DFT results

Formula  Space group  System  Method  Remark  Result
TiO₂ crystallized in the anatase phase  -  (112)-oriented film under +0.5% biaxial strain, space group C2/c  HSE06 on r2SCAN+rVV10 geometries  not checked against measurements  computed E_gap 3.68 eV
pair of neutral F and Mo atoms in vacuum  -  positive sign corresponds to δ+ on Mo, lowest electronic state obtained  scalar-relativistic r2SCAN  -  dipole moment with the atoms 0.2 Å apart -1.78 D; dipole moment with the atoms 0.25 Å apart -1.77 D; dipole moment with the atoms 0.3 Å apart -1.77 D; dipole moment with the atoms 0.35 Å apart -1.83 D; dipole moment with the atoms 0.4 Å apart -1.95 D; dipole moment with the atoms 0.45 Å apart -2.32 D
aqueous reaction of HCl with Si(OH)₃–NH₂ (a molecular model of silicon nitride) to cleave the Si–N linkage  -  associative mechanism, 3 additional explicit waters, preformed etchant complex at 1 mol/L  PBE0-D3(BJ)/SMD//B3LYP-D4  this method missed its lab check; ωB97M-V's Si-N barriers are far below those from measured etch rates  free energy of activation ΔG_act (25 °C, max. rise from reactants or any prior minimum) 55.8 kJ mol⁻¹; common logarithm of the transition-state theory (TST) rate per bond per second with 1 molar pre-associated etchant at 25 °C 3.0
the gas-phase reaction Cu(nacnac)(NCMe) → Cu(nacnac) + MeCN  -  NCMe: acetonitrile, nacnac: N,N'-dimethyl-2,4-pentanediiminato  ωB97M(2)//PBE0-D3(BJ)  this method missed its lab check  bond dissociation enthalpy at 298 K 91.4 kJ mol⁻¹
fluorinated monoclinic HfO₂(1̄11) surface (18.3 F/nm²)  -  surface F atom (bonded to Hf; 0.5 Å below the adsorbate-free surface's top heavy atom) beside intact adsorbed acetic acid, adsorbate coverage of 0.76 per nm²  PBEsol ΔSCF on r2SCAN+rVV10 geometries  its lab check passed, but had no case like this; the surface is metastable, as it has a lower form; a bond of the surface opens  F 1s XPS peak position on a binding-energy scale zeroed at the adsorbate-free surface's vacuum level and calibrated with one measured line 691.07 eV
inward transport of hydrogen atoms at the (100)-oriented rhodium surface  -  from the most stable absorbed state of H at depth ≤ 2.15 Å to that at depth 2.15–4.3 Å, at 1.7 atoms/nm², tunneling ignored  rev-vdW-DF2 + harmonic transition-state theory  -  common logarithm of the first-order rate constant (s⁻¹) at 200 °C 7.9; common logarithm of the first-order rate constant (s⁻¹) at 300 °C 8.8; common logarithm of the first-order rate constant (s⁻¹) at 400 °C 9.4
C2/m β-Ga₂O₃ with 4.17% Sb-for-Ga substitution (1.6×10²¹ dopants per cm³)  -  r2SCAN cell dimensions of the dopant-free crystal, periodic neutral dopants on 6-coordinate sites with O ligands, local point group m, spin-orbit effects excluded  HSE06 on r2SCAN geometries  not checked against measurements; another form is close in energy, and other methods may prefer it  conduction-band velocity normalised to the undoped value, after correction for supercell folding, at the energy to which one electron per dopant would fill the band 0.94; spectral weight retained by the unfolded CB at the energy that one electron per dopant would fill it to 83 %; Sb-projected weight of the conduction band at the E_F expected for one electron per dopant 3.4 %; projected weight of the undoped conduction band on the atom to be replaced, at the level one electron per dopant would reach 2.1 %
silicon (Si)  -  Cl substitutional, ground-state configuration in each charge state  DD-r2SCAN  the spin is unsure  (+/0) thermodynamic transition level above the valence band edge 0.65 eV; dε(+1/0)/dP, referenced to the VBM 9 meV/GPa; pressure coefficient of the depth of the (+1/0) charge transition level below the conduction band edge -26 meV/GPa
molybdenum phosphide (MoP)  P6̄m2  Co diffusion via vacancies, substitutional on the Mo site, paired with a Mo vacancy, chemical potentials limited by the elemental phases or spontaneous vacancy formation, competing compounds neglected  optB86b-vdW on r2SCAN geometries  the same calculation in r2SCAN missed its lab check; diffusion in real samples may be far faster  Q with thermal equilibrium vacancies (Mo-rich limit) 5.87 eV; Q with thermal equilibrium vacancies (P-rich limit) 4.50 eV
clean W(110)  -  ordered monolayer of the carboxylic acid C3H6O2 (R-COOH → RCOO* + ½ H2, R = ethyl), 4.72 molecules/nm², 1 per cell  rev-vdW-DF2  -  mean molecule–substrate bond count 2 per molecule; average distance from the adsorbate's O to the surface W atoms it is bonded to 2.10 Å
gas-phase dissociation SbHMe → SbH + CH3  -  -  PBE0-D3(BJ)//ωB97X-D3(BJ)  not checked against measurements  BDE at 0 K 2.21 eV
P-4m2 Si₃Ge with 7.5×10²⁰ Sb atoms/cm³ occupying 6.25% of the Ge positions  -  non-SOC calculation, ordered alloy host at its undoped r2SCAN lattice constants, periodic neutral impurity array  LAK on r2SCAN geometries  the same calculation in HSE06 missed its lab check  computed electron-induced band gap change in the pristine host (jellium model, equal carrier density) 0.003 eV
Fd-3m germanium host with thallium impurities at 3.12% occupancy of the Ge site (1.4×10²¹ cm⁻³)  -  periodic array of neutral dopants, at the undoped r2SCAN lattice, site symmetry -43m  DFT (r2SCAN)  not checked against measurements  mean Tl nearest-neighbour bond length 2.587 Å; off-centre displacement of thallium 0.00 Å; average bond length of the replaced host atom before doping 2.458 Å
the gas-phase ion-pair formation e⁻ + GeCl2(NH2) → GeCl(NH2)⁺ + Cl⁻ + e⁻  -  -  PBE0-D3(BJ)//ωB97X-D3(BJ)  not checked against measurements  thermodynamic threshold energy at 0 K 7.93 eV
rhombohedral Sb2Te3  R-3m  B on Te's site, on the 6c site with 3 Sb neighbours at a mean 3.00 Å  hybrid DFT (HSE06)  -  shortest B–Te bond length, q = -1 2.21 Å; B dopant offset from the lattice site at q = -1 0.38 Å; shortest B–Sb bond length, q = -2 2.26 Å; B dopant offset from the lattice site at q = -2 0.64 Å; shortest B–Sb bond length, q = -3 2.20 Å; B dopant offset from the lattice site at q = -3 0.58 Å
InGaZnO₄ (amorphous, low density, 5.24 g/cm³)  -  In atom (with a share of the trapped electrons; neighbours O at 2.10, 2.13 and 2.25 Å; nearest metal In at 3.03 Å; 3.24 Å from the defect) at an O vacancy holding one H (charge -1; as H on metal; the missing O was bonded to 2 Ga and 2 Zn; nearest metals Ga at 1.8 Å, Zn at 2.5 Å, Ga at 2.9 Å, In at 3.3 Å and Zn at 3.5 Å)  HSE06 ΔSCF on r2SCAN geometries  not checked against measurements; a learned potential made the glass; it may ionize in a larger cell; metals trap two of the electrons, and in HSE06 such forms are almost never as stable as charge +1; includes a lasting rearrangement of the glass; without the cell's charged background, about 0.2 eV higher per unit of positive charge  In 3d chemical shift in binding energy, referenced to the average of all In sites in the defect-free film -1.14 eV
indium gallium oxide (amorphous, 1 In per 1 Ga)  -  O atom (bonded to 2 In and 1 Ga; 2.90 Å from the defect) at an O vacancy (charge 0; the missing O was bonded to 3 Ga; nearest metals Ga at 1.5 Å, Ga at 1.7 Å, Ga at 2.5 Å, In at 3.0 Å and Ga at 3.3 Å)  DFT (r2SCAN)  such values missed their lab check; a learned potential made the glass  ¹⁷O C_Q 5.57 MHz; asymmetry parameter η of the electric field gradient tensor 0.35
glassy Ga₂O₃  -  Ga atom (bonded to 4 O at 1.83 to 1.85 Å), non-defective cell, melt-quench realization 2  HSE06 on r2SCAN geometries  such values missed their lab check; a learned potential made the glass  ⁷¹Ga QCC (C_Q) 13.3 MHz
*CHNH₂ → *CHNH + *H on Al₃Ta(110) (Al-terminated)  -  -  rev-vdW-DF2  this method missed its lab check  activation energy (E_a) relative to the adsorbed reactant state 1.37 eV
Al2 Pd1  Fm3̄m  at the r2SCAN equilibrium geometry  DFT (PBEsol)  -  mean Fermi velocity v_F 11.2 ×10⁵ m/s
a-Ta₂O₅ slab with 4.7 surface OH per nm²  -  reaction [C4H9O3P]H* + Ru(EtCp)2 → [C4H9O3P]Ru(EtCp)* + EtCpH (Ru(EtCp)2 = bis(ethylcyclopentadienyl)ruthenium) at a full inhibitor layer of butylphosphonic acid (bound by BuPO3H2 + OH* → PC4H10O3* + H2O; 4.7 per nm²), less one molecule per cell,, A = 1.27 nm², P = 10 Pa  transition-state theory on ωB97M-V//r2SCAN+rVV10  not checked against measurements; one patch of a glass that a learned potential made; the reference layer relaxed to a lower form; the separated products may be too high; the slab has a lower form; with estimated vibrations  Arrhenius activation energy for desorption of the gaseous product at 250 °C 1.39 eV; log10 of the rate coefficient for desorption of the gaseous product in s⁻¹ at 250 °C 6.2
BHN(C(CH3)(NCH3))(CH3) adsorbed on Ru(0001)  -  -  optB88-vdW//rev-vdW-DF2  the same calculation in rev-vdW-DF2 missed its lab check  ΔE_f [BH₃(g)/NH₃(g)/CH₄(g)/H₂(g) reference] 0.28 eV
amorphous TiSi2O6  -  one H2 molecule  rev-vdW-DF2 on r2SCAN+rVV10 geometries  not checked against measurements; a learned potential made the glass; in some cells counted from a lower form of the glass  E(host + gas) − E(host) − E(free gas) at the most stable site (median of 5 cells) -0.14 eV
MoO₂Cl₂ adsorbed on B-precovered Mo(110) with 23.2 B atoms per nm²  -  cell cross-section 1.12 nm^2  r2SCAN+rVV10//rev-vdW-DF2  the same calculation in rev-vdW-DF2 missed its lab check on clean surfaces  adsorption energy (negative values indicate binding) -1.91 eV
reactant complex of the gas-phase reaction MoH2Cp2 + B(OH)(OSiH3)2 → MoH(OB(OSiH3)2)Cp2 + H2  -  singlet; second reactant: a molecular model of boron's hydroxyl; surface modeled: silica  ωB97X-D3(BJ)  -  r(Mo–H) of the scissile bond 1.68 Å; Mayer bond order of the Mo–H bond broken in the reaction 0.82; r(H–O) of the scissile bond 0.98 Å; Mayer bond order of the H–O bond broken in the reaction 0.85; r(Mo–O) for the bond made in the reaction 3.65 Å; bond order (Mayer) of the Mo–O bond formed on going from reactants to products 0.00
gaseous MoCl2(OH)  -  name: dichloro(hydroxo)molybdenum  ωB97M-V//ωB97X-D3(BJ)  not checked against measurements  IP_vert 9.08 eV; adiabatic ionization energy 8.52 eV; EA_vert 1.22 eV; adiabatic electron affinity 1.85 eV; vertical photodetachment energy of the anion 2.86 eV
the reaction Co(Me-amd)2(g) + 2 SiH3CH3(g) → CoSi2(s) + 2 CH3NC(CH3)NCH2(g) + C2H4(g) + 5 H2(g)  -  Me-amd: N,N'-dimethylacetamidinate  rev-vdW-DF2  this method missed its lab check, putting depositions too far uphill  ΔE_rxn (electronic) 1.71 eV; Gibbs free energy change at 200 °C for gaseous reactants and products each at 1 bar -1.62 eV; Gibbs free energy change at 300 °C for gaseous reactants and products each at 1 bar -2.18 eV; Gibbs free energy change at 400 °C for gaseous reactants and products each at 1 bar -2.76 eV
C₂H₂_ad → 2 CH_ad on Ni/Si-terminated NiSi(111)  -  -  rev-vdW-DF2  -  C···C distance in the TS, breaking bond 2.11 Å; ν‡ (magnitude of the imaginary frequency, fixed slab) 358 1/cm; q_ads(TS), net Bader charge -2.56 e; ZPE correction to the forward barrier -0.08 eV
SiO2 on Si0.5Ge0.5(001) strained to Si  -  Si atom (bonded to 1 H at 1.50 Å and 4 O at 1.68 to 1.76 Å; bonded to the added H; 3.3 Å into the amorphous SiO2 from the interface) at interstitial H (charge -1; 4.5 Å into the amorphous SiO2 from the interface) in a stack  r2SCAN ΔSCF on HSE06 geometries  atoms' shifts narrowly missed their lab check; one small model of the interface; the alloy is an ordered stand-in; the frozen core made Si's shifts 12% too large in test molecules; includes this model's interface dipole  Si 2p core-level shift (CLS) from the mean binding energy inside the Si₀.₅Ge₀.₅ in the absence of the defect 1.87 eV
β-Si₃N₄(0001) with 6.0 NH₂ and 6.0 NH per nm², after adsorbing 5.3 HCl per nm²  -  removal of one surface atom as NH3(g), 1.50 nm^2 surface supercell  HSE06//r2SCAN+rVV10  not checked against measurements; an upper bound  removal energy at the easiest site found, with any ligands taken from the surface 0.94 eV
indium gallium oxide (amorphous, 1 In per 5 Ga)  -  O atom (bonded to 1 In and 2 Ga; 3.58 Å from the defect) at interstitial H (charge -1; as a hydroxyl; nearest metals Ga at 2.3 Å, Ga at 2.4 Å, In at 2.6 Å, Ga at 2.8 Å and Ga at 3.0 Å)  HSE06 on r2SCAN geometries  such values missed their lab check; a learned potential made the glass; metals trap two of the electrons, and in HSE06 such forms are almost never as stable as charge +1  ¹⁷O C_Q 3.84 MHz
RuB2  Pmmn  r2SCAN structure, axes a < c < b  PBEsol + Boltzmann transport with a constant mean free path  the same calculation in r2SCAN missed its lab check; a component's sign depends on the scattering that is assumed  ordinary Hall coefficient R_0 at 295 K in a weak field parallel to a (negative for electron-like carriers) -2.50 ×10⁻¹⁰ m³/C; ordinary low-field Hall coefficient R_H for B ∥ b at 295 K (negative for electrons) -1.69 ×10⁻¹⁰ m³/C; ordinary Hall coefficient R_0 in the low-field limit (T = 295 K, H ∥ c, negative for electrons) 3.78 ×10⁻¹⁰ m³/C; ordinary Hall effect (OHE) coefficient averaged over orientations at 295 K (weak field, negative for electrons) -0.138 ×10⁻¹⁰ m³/C